Computed values

We ran GGA-PBEsol on neutral antisite phosphorus on the nitrogen sublattice (PN) (site 1 of 2) in tetragonal Al5N4P (space group I-4m2, No. 119) (50-atom supercell, elemental reference states) and found that its formation energy is 2.50 eV. When a neutral Te-on-Se antisite (site 3 of 3) in a sheet of Pt2Se3Te (24-atom cell, from the pure elements) is calculated with r2SCAN+D3(BJ), the formation energy is 0.04 eV. When a neutral Mo-on-Al antisite (next to 7 Al, 3 Cu and 2 Mo) in TaMoCuAl8 (space group Cm) (33-atom cell, from the pure elements) is calculated with HSE (remark: doubtful: it includes the strain energy of another functional's geometry), the formation energy is 1.16 eV. We ran GGA-PBEsol on a neutral Ni vacancy (site 2 of 3) in Y2Ni4Ga3Si (space group P-4m2) (30-atom cell, from the pure elements) and found that its formation energy is 1.00 eV. We ran PET-OMat-S (machine-learned potential) on a neutral P vacancy (6-fold site) in WP2 (space group C2/m) (36-atom cell, W-rich) and found that its formation energy is 1.37 eV. When neutral antisite antimony on the iridium sublattice (SbIr) (next to 6 La and 3 Sb) in trigonal LaIrSb (space group P31m, No. 157) (27-atom supercell, elemental reference states) is calculated with GGA-PBEsol, the formation energy is 1.37 eV. When a neutral arsenic vacancy (VAs) (site 1 of 4) in rhombohedral In6AlAs4Sb3 (space group R3m, No. 160) (42-atom supercell, elemental reference states) is calculated with HSE (remark: doubtful: it includes the strain energy of another functional's geometry), the formation energy is 2.86 eV. We ran HSE on neutral antisite rhodium on the niobium sublattice (RhNb) in cubic NbRhCo4 (space group F-43m, No. 216) (24-atom supercell, elemental reference states) (remark: doubtful: it includes the strain energy of another functional's geometry) and found that its formation energy is -0.63 eV. When a neutral Nb vacancy (next to 1 Ge, 4 Nb, 4 Ni and 4 Si) in Nb2Ni2GeSi (space group P4mm) (24-atom cell, from the pure elements) is calculated with rev-vdW-DF2 (remark: doubtful: it includes the strain energy of another functional's geometry), the formation energy is 2.93 eV. We ran PET-OMat-S (machine-learned potential) on a neutral chromium vacancy (VCr) in rhombohedral LaCr6S8 (space group R-3, No. 148) (30-atom supercell, elemental reference states) and found that its formation energy is 1.62 eV. We ran PET-MAD-S 1.6 (machine-learned potential) on a neutral indium vacancy (VIn) in orthorhombic Ba5Pt2In (space group Fmmm, No. 69) (32-atom supercell, elemental reference states) and found that its formation energy is 1.57 eV. We ran r²SCAN on the neutral tin self-interstitial (Sn_i) in hexagonal Zr3Nb2Sn3 (space group P63/mcm, No. 193) (32-atom supercell, elemental reference states) and found that its formation energy is 0.09 eV. We ran r2SCAN+rVV10 on a neutral iron vacancy (VFe) in tetragonal Hf2FeIr (space group P4/mmm, No. 123) (32-atom supercell, elemental reference states) and found that its formation energy is 0.94 eV. We ran GGA-PBEsol on neutral antisite cadmium on the tellurium sublattice (CdTe) (site 4 of 7) in triclinic Pb3CdSn3Te7 (space group P1, No. 1) (28-atom supercell, elemental reference states) and found that its formation energy is 1.80 eV. When neutral hydrogen in an interstitial position (H_i) in tetragonal IrRh4Al5 (space group P4/mmm, No. 123) (40-atom supercell, elemental reference states) is calculated with HSE (remark: doubtful: it includes the strain energy of another functional's geometry), the formation energy is 1.49 eV. We ran HSE on neutral antisite gallium on the palladium sublattice (GaPd) in cubic MgRhPdGa (space group F-43m, No. 216) (32-atom supercell, elemental reference states) (remark: doubtful: it includes the strain energy of another functional's geometry) and found that its formation energy is 2.52 eV. We ran GGA-PBEsol on the neutral zirconium self-interstitial (Zr_i) in tetragonal Mg2Zr2Ti (space group I4/mmm, No. 139) (65-atom supercell, elemental reference states) and found that its formation energy is 3.02 eV. When a neutral zirconium vacancy (VZr) in tetragonal CrTi2ZrN4 (space group P4/mmm, No. 123) (32-atom supercell, elemental reference states) is calculated with MACE-MPA-0 (machine-learned potential), the formation energy is 3.75 eV. We ran SCAN on the neutral carbon self-interstitial (C_i) in trigonal Si5C3 (space group P3m1, No. 156) (in the silicon-rich limit, using a cell of 32 atoms) (remark: doubtful: it includes the strain energy of another functional's geometry) and found that its formation energy is 1.91 eV. We ran HSE on a neutral silver vacancy (VAg) in orthorhombic ScPdAg (space group Cmcm, No. 63) (36-atom supercell, elemental reference states) (remark: doubtful: it includes the strain energy of another functional's geometry) and found that its formation energy is 0.85 eV. When a neutral Zn vacancy in Ba3Mg4Zn4 (space group I-42m) (33-atom cell, from the pure elements) is calculated with r²SCAN, the formation energy is 0.40 eV. When neutral antisite aluminum on the arsenic sublattice (AlAs) in orthorhombic Al2PAs (space group Pca21, No. 29) (32-atom supercell, elemental reference states) is calculated with TM (remark: doubtful: it includes the strain energy of another functional's geometry), the formation energy is 2.45 eV. We ran GGA-PBEsol on neutral antisite silver on the indium sublattice (AgIn) in orthorhombic Au8Ag3In2 (space group Cmmm, No. 65) (26-atom supercell, elemental reference states) and found that its formation energy is 0.81 eV. We ran r²SCAN on a neutral cadmium vacancy (VCd) (site 2 of 3) in trigonal Cd3Hg2ZnS6 (space group P3m1, No. 156) (48-atom supercell, elemental reference states) (remark: doubtful) and found that its formation energy is 4.08 eV. We ran LDA on the neutral uranium self-interstitial (U_i) in AuCu3-type UAl3 (in the uranium-rich limit, using a cell of 32 atoms) (remark: doubtful: it includes the strain energy of another functional's geometry) and found that its formation energy is 0.31 eV. We ran r2SCAN+rVV10 on a neutral Al-on-Nb antisite in Nb2Cr3Al (space group R-3m) (24-atom cell, from the pure elements) and found that its formation energy is 0.86 eV. When a neutral sulfur vacancy (VS) (site 1 of 6) in rhombohedral Cd4Hg3S6Se (space group R3m, No. 160) (42-atom supercell, elemental reference states) is calculated with PET-OMat-S (machine-learned potential), the formation energy is 2.66 eV. When a neutral Zn-on-Ga antisite in Zn2Ga (space group I4/mmm) (27-atom cell, Ga-rich) is calculated with SevenNet-0 (machine-learned potential), the formation energy is -0.15 eV. We ran PET-OMat-S (machine-learned potential) on a neutral aluminum vacancy (VAl) (next to 3 As and 1 Sb) in trigonal Ga4Al2As3Sb3 (space group P3m1, No. 156) (36-atom supercell, elemental reference states) and found that its formation energy is 2.99 eV. When a neutral zirconium vacancy (VZr) in trigonal ZrRhAs (space group P31m, No. 157) (27-atom supercell, elemental reference states) is calculated with r²SCAN, the formation energy is 2.60 eV. We ran mBEEF on a neutral silver vacancy (VAg) in cubic AgAuSn (space group F-43m, No. 216) (24-atom supercell, elemental reference states) (remark: doubtful: it includes the strain energy of another functional's geometry) and found that its formation energy is 0.54 eV. When a neutral copper vacancy (VCu) (site 1 of 2) in orthorhombic InCu3O2 (space group Ibam, No. 72) (36-atom supercell, elemental reference states) is calculated with HSE (remark: doubtful: it includes the strain energy of another functional's geometry), the formation energy is 0.31 eV.